Simulation summary

cubic YScAgIn in F-43m, neutral In on the Ag site (In_Ag), 32-atom supercell, elemental reference states by r²SCAN -> E_f -0.3 eV
monoclinic Sn2SSeTe2 in C2/m, neutral S on the Sn site (S_Sn) (next to 2 Se and 4 Te), 36-atom supercell, elemental reference states by LDA -> E_f 1.0 eV